DFT results

formula & space group & theory & result \\
\hline
Sr2MgCu2 & Immm & r²SCAN & (ρλ)_max (worst transport axis) 26.6 ×10⁻¹⁶ Ω m²; current spin polarisation P -5 % \\
NbV₄Fe₅ & P4/mmm, tetragonal & r²SCAN & (ρλ)_max (worst transport axis) 17.8 ×10⁻¹⁶ Ω m²; current spin polarisation P 44 % \\
Sc₃AuZn & Cmcm, orthorhombic & r²SCAN & (ρλ)_max (worst transport axis) 74.3 ×10⁻¹⁶ Ω m² \\
LaNiCu₂Zn & Imm2, orthorhombic & r²SCAN & (ρλ)_max (worst transport axis) 17.7 ×10⁻¹⁶ Ω m² \\
Ca8In & I4/mmm & r²SCAN & (ρλ)_max (worst transport axis) 27.8 ×10⁻¹⁶ Ω m² \\
ScPdAl & Pnma & r²SCAN & (ρλ)_max (worst transport axis) 27.0 ×10⁻¹⁶ Ω m² \\
WPd₁₄Cu & P4/mmm, tetragonal & r²SCAN & (ρλ)_max (worst transport axis) 14.5 ×10⁻¹⁶ Ω m² \\
Sr₃AlSn₃ & C2/m, monoclinic & r²SCAN & (ρλ)_max (worst transport axis) 128 ×10⁻¹⁶ Ω m² \\
PrCu₂Si₂ & I4/mmm, tetragonal & r²SCAN & (ρλ)_max (worst transport axis) 16.2 ×10⁻¹⁶ Ω m² \\
Zr₅TiIn₄ & P4/mmm, tetragonal & r²SCAN & (ρλ)_max (worst transport axis) 33.9 ×10⁻¹⁶ Ω m² \\
Ni4AlGe & Pmc21 & r²SCAN & (ρλ)_max (worst transport axis) 31.8 ×10⁻¹⁶ Ω m² \\
Ag₈P & I4/mmm, tetragonal & r²SCAN & (ρλ)_max (worst transport axis) 17.4 ×10⁻¹⁶ Ω m² \\
LaNiPdSb₂ & P4/nmm, tetragonal & r²SCAN & (ρλ)_max (worst transport axis) 39.8 ×10⁻¹⁶ Ω m² \\
Ca₂MgCu₂ & Immm, orthorhombic & r²SCAN & (ρλ)_max (worst transport axis) 14.3 ×10⁻¹⁶ Ω m² \\
Sc6NS2 & P21/c & r²SCAN & (ρλ)_max (worst transport axis) 44.1 ×10⁻¹⁶ Ω m² \\
Mg₅CuIn₄ & P4/mmm, tetragonal & r²SCAN & (ρλ)_max (worst transport axis) 11.2 ×10⁻¹⁶ Ω m² \\
Hf3RhCu2 & Cmmm & r²SCAN & (ρλ)_max (worst transport axis) 16.4 ×10⁻¹⁶ Ω m² \\
LaPt₂GaSi & P4/nmm, tetragonal & r²SCAN & (ρλ)_max (worst transport axis) 63.2 ×10⁻¹⁶ Ω m² \\
LaMg₄ & Immm, orthorhombic & r²SCAN & (ρλ)_max (worst transport axis) 22.3 ×10⁻¹⁶ Ω m² \\
BaTi₁₂S₁₆ & Cm, monoclinic & r²SCAN & (ρλ)_max (worst transport axis) 41.2 ×10⁻¹⁶ Ω m² \\
Mg₄Ni₃Rh & R3̄m, rhombohedral & r²SCAN & (ρλ)_max (worst transport axis) 18.5 ×10⁻¹⁶ Ω m² \\
Ta₄BTe₈ & Pbam, orthorhombic & r2SCAN+rVV10 & (ρλ)_max (worst transport axis) 216 ×10⁻¹⁶ Ω m² \\
Sc₃ZnO & P6₃/m, hexagonal & r²SCAN & (ρλ)_max (worst transport axis) 70.3 ×10⁻¹⁶ Ω m²; current spin polarisation P 76 % \\
Pt₂SnBi & Pmmn, orthorhombic & r²SCAN & (ρλ)_max (worst transport axis) 16.2 ×10⁻¹⁶ Ω m² \\